Crystal, Symmetry, Method, Result
MoNa3N3, Cc, r²SCAN, stiffness coefficient c11 87.0 GPa; stiffness coefficient c12 49.8 GPa; stiffness coefficient c13 34.9 GPa; stiffness coefficient c22 83.6 GPa; stiffness coefficient c23 30.3 GPa; stiffness coefficient c33 121 GPa
Nd5Ni6In11, Cmmm, r²SCAN, nearest-neighbour spacing d(Ni–Ni) 2.43 Å; minimum nickel–indium bond distance d_min 2.58 Å; minimum neodymium–nickel bond distance d_min 2.86 Å
Cr2Eu2FrF11, I4/mmm, r2SCAN+U, total magnetic moment per atom 0.48 Bohr magnetons per atom
AmOCl, P4/nmm, r²SCAN, stiffness coefficient c11 151 GPa; stiffness coefficient c12 54.5 GPa; stiffness coefficient c13 57.1 GPa; stiffness coefficient c33 84.4 GPa; stiffness coefficient c44 35.1 GPa; stiffness coefficient c66 56.0 GPa
Ga3IrY2, Cm, r²SCAN, "resistivity × MFP, worst axis 20.6 ×10⁻¹⁶ Ω m²"
Zn10Ag2Ca, Fmmm, r²SCAN, calculated energy gap 0.00 eV
RePr2C2, Pnma, r²SCAN, E_f -0.36 eV per atom
VTl2Br4F2, I4/mmm, r2SCAN+U+rVV10, principal component of the electric field gradient at the thallium site -2.59 ×10²¹ V/m²; EFG asymmetry (Tl) 0.00; principal component of the electric field gradient at the vanadium site -3.65 ×10²¹ V/m²; EFG asymmetry (V) 0.00; absolute value of eQV_zz/h at the vanadium nucleus 4.59 MHz; highest V NQR frequency 0.984 MHz
Au3FrSe2, P-3m1, r2SCAN+rVV10, CBM effective mass 0.32 m0
OsTlOCl4, C2/m, r2SCAN+rVV10, average atomic basin volume of thallium from Bader analysis 26.4 Å³; average atomic basin volume of osmium from Bader analysis 12.2 Å³; average atomic basin volume of oxygen from Bader analysis 12.1 Å³; average atomic basin volume of chlorine from Bader analysis 25.8 Å³
V11NiSr2O22, Pm, HSE06, largest sphere-integrated Ni moment magnitude 1.64 μ_B; largest sphere-integrated V moment magnitude 1.45 μ_B
SnAl3Sc4, Pmm2, r²SCAN, Sc 3d PDOS at E_F (states/eV/Sc atom) 1.19; Al 3p PDOS at E_F (states/eV/Al atom) 0.40; Sn 5s PDOS at E_F (states/eV/Sn atom) 0.008; Sn 5p PDOS at E_F (states/eV/Sn atom) 0.17